crystal & case & theory & remark & ¹⁷O quadrupole coupling constant (C_Q) [MHz] \\
\hline
melt-quenched amorphous InGaZnO4 (quench rate 270 K/ps) & O atom (bonded to 1 In, 1 Ga and 1 Zn; to 2 In, 1 Ga and 1 Zn without the defect; 3.21 Å from the defect) at interstitial H (charge +1; as a hydroxyl; nearest metals Zn at 2.6 Å, Zn at 2.6 Å, Zn at 2.7 Å, In at 2.9 Å and Ga at 3.1 Å) & LAK on r2SCAN geometries & such values missed their lab check; a learned potential made the glass & 2.75 \\